Calculated properties

Formula & Symmetry & Theory & Theoretical E$_{gap}$ [eV] \\
\hline
O$_4$PdSb$_2$ & P4/ncc, tetragonal & DFT-HSE06 & 1.15 \\
Li2SrSnSe4 & I-42m & DFT-HSE06 & 2.61 \\
Br$_6$CeLiTl & P$\bar{3}$1c, trigonal & r²SCAN+rVV10 & 0.71 \\
P$_4$Rb$_6$V & P6$_3$mc, hexagonal & DFT-HSE06 & 0.00 \\